Task: estimate the r2SCAN meta-GGA result for a Zn atom (bonded to 4 O; 2.44 Å from the defect) at interstitial H (charge -1; as a hydroxyl; nearest metals Zn at 2.4 Å, In at 2.7 Å, Zn at 2.8 Å, In at 2.9 Å and In at 2.9 Å) in InGaZnO4 (amorphous, low density, 5.24 g/cm³) (remark: not checked against measurements; a learned potential made the glass; it may ionize in a larger cell; metals trap two of the electrons, and in HSE06 such forms are almost never as stable as charge +1; without the cell's charged background, about 0.2 eV higher per unit of positive charge; with the core hole its sign may differ).
Answer: initial-state Zn 1s core-level shift (CLS) from the mean Zn binding energy in the defect-free film -0.08 eV and Zn 1s binding energy shift without final-state effects, relative to the same atom in the absence of the defect 0.10 eV

Task: estimate the r2SCAN meta-GGA result for a Zn atom (bonded to 4 O; 3.40 Å from the defect) at interstitial H (charge -1; as a hydroxyl; nearest metals Ga at 2.5 Å, Ga at 2.5 Å, Zn at 2.9 Å, Ga at 3.0 Å and Ga at 3.2 Å) in gallium zinc oxide (amorphous, 2 Ga per 1 Zn) (remark: not checked against measurements; a learned potential made the glass; metals trap two of the electrons, and in HSE06 such forms are almost never as stable as charge +1; includes a lasting rearrangement of the glass; without the cell's charged background, about 0.2 eV higher per unit of positive charge; with the core hole its sign may differ).
Answer: initial-state Zn 1s core-level shift (CLS) from the mean Zn binding energy in the defect-free film 0.49 eV and Zn 1s binding energy shift without final-state effects, relative to the same atom in the absence of the defect 0.03 eV

Q: What does r2SCAN meta-GGA give for a Zn atom (bonded to 4 O; 3.39 Å from the defect) at interstitial H (charge +1; as a hydroxyl; nearest metals Zn at 2.5 Å, Zn at 2.5 Å, Zn at 2.6 Å, Zn at 2.7 Å and Zn at 2.8 Å) in indium zinc oxide (amorphous, 1 In per 5 Zn) (remark: not checked against measurements; a learned potential made the glass; includes a lasting rearrangement of the glass; without the cell's charged background, about 0.2 eV higher per unit of positive charge; with the core hole its sign may differ)?
A: The initial-state Zn 1s core-level shift (CLS) from the mean Zn binding energy in the defect-free film is 0.12 eV and the Zn 1s binding energy shift without final-state effects, relative to the same atom in the absence of the defect is 0.05 eV.

Q: What does r2SCAN meta-GGA give for a Zn atom (neighbours O at 1.91, 1.96, 1.96 and 2.15 Å; nearest metal Zn at 2.87 Å; 2.56 Å from the defect) at interstitial H (charge +1; as a hydroxyl; nearest metals Zn at 2.5 Å, Zn at 2.5 Å, Zn at 2.6 Å, Zn at 2.7 Å and Ga at 3.2 Å) in amorphous In-Ga-Zn-O (In:Ga:Zn = 1:1:4) (remark: not checked against measurements; a learned potential made the glass; without the cell's charged background, about 0.2 eV higher per unit of positive charge; with the core hole its sign may differ)?
A: The initial-state Zn 1s core-level shift (CLS) from the mean Zn binding energy in the defect-free film is 0.27 eV and the Zn 1s binding energy shift without final-state effects, relative to the same atom in the absence of the defect is 0.55 eV.

Q: What does r2SCAN meta-GGA give for a Zn atom (bonded to 4 O; 3.90 Å from the defect) at interstitial H (charge -1; as H on metal; nearest metals Zn at 1.6 Å, Zn at 1.7 Å, In at 2.7 Å, In at 3.4 Å and Ga at 3.6 Å) in amorphous In-Ga-Zn-O (In:Ga:Zn = 5:1:6) (remark: not checked against measurements; a learned potential made the glass; usually not the lowest form at this charge; includes a lasting rearrangement of the glass; without the cell's charged background, about 0.2 eV higher per unit of positive charge; with the core hole its sign may differ)?
A: The initial-state Zn 1s core-level shift (CLS) from the mean Zn binding energy in the defect-free film is -0.38 eV and the Zn 1s binding energy shift without final-state effects, relative to the same atom in the absence of the defect is -0.17 eV.

Task: estimate the r2SCAN meta-GGA result for a Zn atom (bonded to 4 O; 3.17 Å from the defect) (the lower in shift of 2 such) at an O vacancy holding two H (charge +2; as one H on metal and a hydroxyl; the missing O was bonded to 3 In and 1 Zn; nearest metals Zn at 1.9 Å, In at 2.2 Å, In at 2.2 Å, In at 2.7 Å and Zn at 3.3 Å) in indium zinc oxide (amorphous, 1 In per 1 Zn) (remark: not checked against measurements; a learned potential made the glass; the structure isn't a minimum in HSE06; without the cell's charged background, about 0.2 eV higher per unit of positive charge; with the core hole its sign may differ).
Answer: initial-state Zn 1s core-level shift (CLS) from the mean Zn binding energy in the defect-free film -0.21 eV and Zn 1s binding energy shift without final-state effects, relative to the same atom in the absence of the defect 0.01 eV

Q: What does r2SCAN meta-GGA give for a Zn atom (bonded to 4 O; 3.95 Å from the defect) at interstitial H (charge +1; as a hydroxyl; nearest metals Zn at 2.5 Å, Zn at 2.6 Å, In at 2.8 Å, Zn at 2.9 Å and Zn at 3.0 Å) in amorphous In-Ga-Zn-O (In:Ga:Zn = 2:1:2) (remark: not checked against measurements; a learned potential made the glass; without the cell's charged background, about 0.2 eV higher per unit of positive charge; with the core hole its sign may differ)?
A: The initial-state Zn 1s core-level shift (CLS) from the mean Zn binding energy in the defect-free film is -0.04 eV and the Zn 1s binding energy shift without final-state effects, relative to the same atom in the absence of the defect is 0.13 eV.

Task: estimate the r2SCAN meta-GGA result for a Zn atom (bonded to 4 O; 3.52 Å from the defect) at an O vacancy holding one H (charge -1; as H on metal; the missing O was bonded to 2 In and 2 Ga; nearest metals In at 1.5 Å, Zn at 1.7 Å, In at 2.3 Å, Ga at 2.8 Å and Ga at 3.7 Å) in amorphous In-Ga-Zn-O (In:Ga:Zn = 4:2:3) (remark: not checked against measurements; a learned potential made the glass; metals trap two of the electrons, and in HSE06 such forms are almost never as stable as charge +1; without the cell's charged background, about 0.2 eV higher per unit of positive charge; with the core hole its sign may differ).
Answer: initial-state Zn 1s core-level shift (CLS) from the mean Zn binding energy in the defect-free film 0.41 eV and Zn 1s binding energy shift without final-state effects, relative to the same atom in the absence of the defect 0.07 eV

Task: estimate the r2SCAN meta-GGA result for a Zn atom (bonded to 4 O; 2.54 Å from the defect) at an O vacancy (charge +2; the missing O was bonded to 2 In and 2 Zn; nearest metals Zn at 2.1 Å, In at 2.4 Å, In at 2.5 Å, Zn at 2.5 Å and In at 3.2 Å) in amorphous In-Ga-Zn-O (In:Ga:Zn = 3:1:2) (remark: not checked against measurements; a learned potential made the glass; without the cell's charged background, about 0.2 eV higher per unit of positive charge; with the core hole its sign may differ).
Answer: initial-state Zn 1s core-level shift (CLS) from the mean Zn binding energy in the defect-free film 0.57 eV and Zn 1s binding energy shift without final-state effects, relative to the same atom in the absence of the defect 0.34 eV

Task: estimate the r2SCAN meta-GGA result for a Zn atom (bonded to 4 O; 2.50 Å from the defect) at interstitial H (charge +1; as a hydroxyl; nearest metals Zn at 2.5 Å, In at 2.6 Å, Zn at 2.6 Å, Zn at 2.6 Å and Zn at 2.6 Å) in amorphous In-Zn oxide (In:Zn = 1:3) (remark: not checked against measurements; a learned potential made the glass; without the cell's charged background, about 0.2 eV higher per unit of positive charge; with the core hole its sign may differ).
Answer: initial-state Zn 1s core-level shift (CLS) from the mean Zn binding energy in the defect-free film 0.45 eV and Zn 1s binding energy shift without final-state effects, relative to the same atom in the absence of the defect 0.17 eV

Q: What does r2SCAN meta-GGA give for a Zn atom (bonded to 4 O; 3.26 Å from the defect) at an O vacancy holding one H (charge +1; as H on metal; the missing O was bonded to 1 In, 1 Ga and 1 Zn; nearest metals Ga at 1.6 Å, In at 2.1 Å, Zn at 2.4 Å, Zn at 3.2 Å and Zn at 3.3 Å) in amorphous In-Ga-Zn oxide (In:Ga:Zn = 1:1:2) (remark: not checked against measurements; a learned potential made the glass; without the cell's charged background, about 0.2 eV higher per unit of positive charge; with the core hole its sign may differ)?
A: The initial-state Zn 1s core-level shift (CLS) from the mean Zn binding energy in the defect-free film is -0.32 eV and the Zn 1s binding energy shift without final-state effects, relative to the same atom in the absence of the defect is 0.05 eV.

Task: estimate the r2SCAN meta-GGA result for a Zn atom (bonded to 3 O; to 4 O without the defect; 1.79 Å from the defect) at an O vacancy (charge 0; the missing O was bonded to 3 In and 1 Zn; nearest metals Zn at 1.8 Å, In at 1.9 Å, In at 2.1 Å, In at 2.2 Å and In at 3.6 Å) in amorphous In-Ga-Zn oxide (In:Ga:Zn = 2:1:1) (remark: not checked against measurements; a learned potential made the glass; includes a lasting rearrangement of the glass; with the core hole its sign may differ).
Answer: initial-state Zn 1s core-level shift (CLS) from the mean Zn binding energy in the defect-free film 0.47 eV and Zn 1s binding energy shift without final-state effects, relative to the same atom in the absence of the defect 0.58 eV